PET-OMat-S (machine-learned potential) predicts that intermetallic Pt₄MgGa₅ (space group Cm) has a ΔHf of -0.64 eV atom⁻¹.

r2SCAN predicts that fcc Al(001) (6.0-Å-thick slab) has an average nearest-neighbor distance ⟨dNN⟩ of 2.816 Å, a vertical distance between the film's topmost and bottommost nuclei of 3.975 Å and a separation of the closest pair of atoms of 2.816 Å.

PBEsol predicts that intermetallic Rh₂Co₄Pt(112̄0) (space group R3m) (3.9-Å-thick slab) has an electronic density of states near the Fermi level (within about 0.2 eV) of 1.590 states/eV per atom, a DOS spin polarization near EF of -33.88 % and a max. atomic spin moment ms of 2.008 μB.

r2SCAN gives intermetallic CaRuGa₂(100) (space group Pnma) (11.0-Å-thick slab) an E_surf of 1.35 J/m².

PBEsol gives strontium nickel zinc germanide (SrNiZnGe₂) (space group F222) an electronic density of states near the Fermi level (within about 0.4 eV) of 0.451 states/eV per atom, a GH of 41.27 GPa, an E_VRH of 105.8 GPa, a VRH Poisson's ratio of 0.282, a longitudinal sound velocity vl (polycrystalline) of 4.555 km s⁻¹ and a polycrystalline shear wave velocity of 2.510 km s⁻¹.

optPBE-vdW gives yttrium scandium telluride (Y₃ScTe₈) (space group C2) (remark: doubtful: it includes the strain energy of another functional's geometry) a ΔE_mix vs. Immm ScTe₂ and Immm YTe₂ of 7.266 meV atom⁻¹.

SevenNet-0 (machine-learned potential) predicts that AsF₅ORb₂(100) (space group I4mm) (11.8-Å-thick slab) has an E_surf of 0.15 J/m².

HSEsol gives a slab cut parallel to the (001) plane of intermetallic AuAgIn (slab thickness of about 9 Å) an electronic density of states near the Fermi level (within about 0.2 eV) of 0.230 states/eV per atom.

HSEsol gives a neutral N vacancy in CHfNZr (space group I4̄m2) (32-atom host supercell) an electronic density of states near the Fermi level (within about 0.4 eV) of 0.208 states/eV per atom.

BEEF-vdW gives Rb substituting for Na in ordered KNaSe₀.₅Te₀.₅ (space group P4mm) (1 of 8 replaced) a substitution energy E_sub of 0.71 eV.

PBEsol gives the (110) surface plane of cesium rubidium iron fluoride (Cs₂RbFeF₆) (space group Fm3̄m) (9.7-Å-thick slab) an E_surf of 0.30 J/m².

HISS predicts that ordered PbS₀.₂₅Se₀.₇₅ (space group P2₁/m) has a calculated minimum direct energy gap of 0.949 eV.

HISS+SOC gives the (110) surface of Bi2OSF2 (space group Pmc21) (10.3 Å film) (remark: doubtful: it includes the strain energy of another functional's geometry) an E_surf of 0.30 J/m².

r2SCAN gives a neutral Te vacancy (site 1 of 4) in Mo₂Se₂Te₄Ti (space group P3m1) (36-atom host supercell) (remark: doubtful: the moment doesn't fit the electron count, so bands are partly filled on this k-mesh) a calculated energy separation between the highest filled and lowest empty states of 0.000 eV.

r²SCAN+D3(BJ) gives tin platinum sulfide (SnPt₃S₈) (space group P3̄m1) a mean atomic volume of 19.8 A^3/atom.

LDA predicts that intermetallic V₄NiGa(100) (space group Cmmm) (5.9-Å-thick slab) has a WF of 4.80 eV.

HSE06 predicts that titanium molybdenum cobalt silicide (Ti₃MoCo₂Si₃) (space group Amm2) (remark: doubtful: it includes the strain energy of another functional's geometry) has a ΔHf of -0.65 eV atom⁻¹.

rVV10 gives ordered Cd₀.₅Hg₀.₅Te (space group P2₁/c) a mean atomic volume of 34.3 A^3/atom.

HSE06 gives As substituting for Se in ordered Mg₀.₂₅Hg₀.₇₅Se₀.₅Te₀.₅ (space group Cmm2) (1 of 8 replaced) a calculated max. energy gap near EF of 0.593 eV and a calculated energy separation between the highest filled and lowest empty states of 0.000 eV.

vdW-DF3-opt1 gives lanthanum yttrium arsenide (La₅YAs₆) (space group C2/m) (remark: doubtful: it includes the strain energy of another functional's geometry) a ΔHf of -1.57 eV atom⁻¹.

PBEsol predicts that the neutral Ba self-interstitial in ordered Ba₀.₅Sr₀.₅Ga₂O₄ (space group P3̄1m) (42-atom host supercell) has a calculated max. energy gap near EF of 2.550 eV and a calculated energy separation between the highest filled and lowest empty states of 0.000 eV.

HSEsol+SOC gives intermetallic TiV₂Mo (space group F4̄3m) an electronic density of states near the Fermi level (within about 0.2 eV) of 1.363 states/eV per atom and an average Fermi velocity of 4.473 10⁵ m/s.

r2SCAN gives Si substituting for As (site 2 of 4) in Al₄As₄Ga₃N₃ (space group Imm2) (doped with 12.5% silicon) a unit cell dimension a of 3.597 Å, a lattice parameter b of 3.626 Å, a lattice constant c of 36.22 Å, an average of the 4 shortest interatomic distances from the doping site of 2.383 Å and an atomic volume change ΔΩ/Ω0 of -0.084 %.

r²SCAN+SOC gives intermetallic HfPd₃Ga₂ (space group P3̄m1) an electronic density of states near the Fermi level (within about 0.4 eV) of 0.422 states/eV per atom.